Computed values

α-cristobalite SiO2(101) with 4.9 single silanols per nm², Si atom (in a molecule with no bond to the surface; bonded to O and 3 C) of intact adsorbed SiMe3(OEt), coverage 0.61 per nm² by r2SCAN on r2SCAN+rVV10 geometries -> Bader charge on Si in the ground state 2.90 e, final-state Bader charge of Si, including the core-hole charge 2.16 e, increase in the adsorbate's Bader electron population with the core hole (an overestimate of the charge transfer) 0.05
clean (100) surface of silicon with p(2×2) ordering of buckled dimers, surface Si atom (bonded to 3 Si, and to Ga of the adsorbate; 0.4 Å below the adsorbate-free surface's top heavy atom) beside intact adsorbed GaCl3, coverage 0.85 × 10¹⁴ cm⁻² by r2SCAN on r2SCAN+rVV10 geometries (remark: partly dissociated, with a bond stretched by over 18%; at best metastable, as a reacted form is lower) -> Bader charge on Si in the ground state -0.04 e, final-state Bader charge of Si, including the core-hole charge -1.23 e